DFT results

hexagonal CdSe (10-10) covered by NbP (103) by r2SCAN+rVV10 with HSE06 band edges (remark: this method failed a lab check: a barrier's change between two metals on one substrate) -> electron barrier 0.17 eV, hole barrier 1.28 eV
TeO3 (0001) on hexagonal MoTe2 (0001) by r2SCAN+rVV10 -> work of separation 1.24 J/m², shortest distance across 1.90 Å, interface dipole 3.31 eV
Al0.5Ga0.5As/AlAs heterojunction on AlAs(001) by HSE06 with spin–orbit coupling -> electron barrier from the first layer into the second -0.253 eV, hole barrier from the first layer into the second 0.301 eV, calculated first layer's gap 1.945 eV, calculated second layer's gap 1.992 eV
monolayer HfS3 stacked on monolayer MoS2 by HSE06 with r2SCAN's spin-orbit shift -> calculated lower sheet's gap 2.074 eV, calculated upper sheet's gap 1.937 eV
W(110) on MgF2(101) (rutile structure) by r2SCAN+rVV10 with HSE06 band edges -> electron barrier 3.02 eV
BaCu2O2 (001) on LaCuOSe (102) by r2SCAN+rVV10 -> work of separation 1.17 J/m², shortest distance across 1.89 Å, interface dipole -1.88 eV
RhSb on β-Ga2O3(001) by r2SCAN with HSE06 band edges (remark: this method failed its lab check) -> electron barrier 0.98 eV, hole barrier 3.21 eV
P4/mmm FeNi(101) on P21/c As2Se3(010) by r2SCAN+rVV10 (remark: this method failed a lab check: work of separation) -> work of separation 1.68 J/m²
β-Al1.25Ga0.75O3/β-Al0.5Ga1.5O3 heterojunction on β-Ga2O3(010) by a dielectric-dependent hybrid with spin–orbit coupling -> electron barrier from the first layer into the second -0.795 eV, calculated first layer's gap 6.367 eV, calculated second layer's gap 5.440 eV
Y3Ge4 (001) on Ge (111) by r2SCAN+rVV10 (remark: this method failed a lab check: work of separation) -> work of separation 1.71 J/m²
largely disordered NbTl on amorphous Al2O3 with 4.5 O/nm² between them by r2SCAN (remark: a learned potential made the glass; this method failed its lab check) -> effective work function 4.604 eV
FeW in contact with a-ZrO2 by r2SCAN (remark: a learned potential made the glass; this method failed a lab check: effective work function on HfO₂) -> effective work function 4.163 eV
crystalline NbC in contact with a-HfO2, with 4.5 O/nm² at the interface by r2SCAN (remark: a learned potential made the glass) -> work function of the parted electrode 5.105 eV
tetragonal GeO2 (100) covered by Ag (100) by r2SCAN+rVV10 with HSE06 band edges (remark: this method failed a lab check: a barrier's change between two metals on one substrate) -> electron barrier -0.37 eV, hole barrier 4.12 eV
monolayer MoSi2N4 on Bi(01-12) by r2SCAN+rVV10 -> unrelaxed work of separation 0.294 J/m², work function of the contact 4.182 eV, change of vacuum level on adding the sheet -0.290 eV
monolayer MoSe2 on Rh(111) by r2SCAN+rVV10 -> unrelaxed work of separation 1.480 J/m², spacing 2.328 Å, work function of the contact 5.179 eV, change of vacuum level on adding the sheet -0.507 eV
Cd (10-10) on CdSnP2 (100) by r2SCAN+rVV10 (remark: this method failed a lab check: work of separation) -> work of separation 0.98 J/m²
amorphous Si0.8Hf0.2O1.71N0.19 on GaN by r2SCAN (remark: a learned potential made the glass) -> insulator density 3.435 g/cm³, insulator's optical permittivity 2.557
AgAlSe2 (101) on a CuInSe2 (101) substrate, coincidence cell 4 by r2SCAN+rVV10 with dielectric-dependent hybrid r2SCAN band edges (remark: this method missed its lab check) -> valence offset (film less substrate) -0.88 eV, conduction offset (film less substrate) 1.12 eV
YPtSb (110) on a SiGe (110) substrate by r2SCAN+rVV10 with HSE06 band edges -> valence offset (film less substrate) 0.30 eV, conduction offset (film less substrate) -0.07 eV
Er3Si5 on ZnS(110) by r2SCAN -> interface energy 0.08 J/m²
RuB2–β-Ga2O3 (001) interface by r2SCAN with HSE06 band edges (remark: this method failed its lab check) -> electron barrier 0.44 eV, hole barrier 3.74 eV
SnO2 (100) on a Bi2MgO6 (100) substrate by r2SCAN+rVV10 with HSE06 band edges -> valence offset (film less substrate) 0.05 eV, conduction offset (film less substrate) 1.83 eV
Al0.8125Ga0.1875As0.6875Sb0.3125/In0.75Ga0.25P0.875Sb0.125 on InP(001) by HSE06 with spin–orbit coupling -> electron barrier from the first layer into the second -0.561 eV, hole barrier from the first layer into the second 0.097 eV, calculated first layer's gap 1.523 eV, calculated second layer's gap 1.059 eV
a-Ta0.7Mg0.3O2.05/WSe2 monolayer by dielectric-dependent PBE0 (remark: a learned potential made the glass; this method failed its lab check) -> calculated insulator gap 5.966 eV
OsO2 (110)/Au (111) interface by r2SCAN+rVV10 -> work of separation 1.33 J/m², work of adhesion (at most twice the metal's surface energy) 1.33 J/m², contact angle 85 degrees, spacing 1.84 Å
Al substituting for Si at the Si(001)/SiO2 interface (rough model), at a coverage of 1.69 × 10¹⁴ atoms cm⁻² by HSE06 (remark: a nearly equal site gives another shift; energies inside the insulator are largely the cost of charging the slab; an idealized interface; this method failed its lab check) -> energy relative to the main interface site (in place of Si, in the interior of Si) 0.93 eV, energy relative to the main interface site (in place of Si, in the first atomic layer of Si) 0.00 eV
Ag2ZnSnS4 (001) on K2O (111) by r2SCAN+rVV10 -> work of separation 0.82 J/m², shortest distance across 2.01 Å, interface dipole 2.24 eV
In in place of Ga at the interface of ErAs(001) on GaAs(001), ending in As, 1.56×10¹⁴ per cm² by HSE06 (remark: an idealized interface; the same calculation in r2SCAN failed its lab check on Si and Ge) -> segregation energy (from the interior of GaAs) -0.20 eV
Hf-terminated SrHfO3 (010)/Cu3Au (111) interface by r2SCAN+rVV10 (remark: this method failed a lab check: a work of adhesion's change between two substrates) -> work of separation 1.14 J/m², work of adhesion (at most twice the metal's surface energy) 1.14 J/m², contact angle 108 degrees
HfSiO4 (100) covered by Ru2B3 (10-10) by r2SCAN+rVV10 with HSE06 band edges (remark: this method failed a lab check: a barrier's change between two metals on one substrate) -> electron barrier 2.62 eV, hole barrier 4.67 eV
amorphous Be0.7La0.3O1.15 on GaN by r2SCAN (remark: a learned potential made the glass) -> insulator density 4.522 g/cm³, insulator's optical permittivity 3.423